DFT results

Q: What does r²SCAN give for a Ca<sub>Al</sub>-F<sub>O</sub> pair in α-Al<sub>2</sub>O<sub>3</sub> (most favourable atomic arrangement for each defect charge) (remark: not checked against measurements)?
A: The relaxation volume (charge state +1, electron reservoir at the VBM) is 13.2 Å^3 and the ΔV<sub>rel</sub> (q = +1, E<sub>F</sub> = E<sub>C</sub>) is 21.1 Å^3.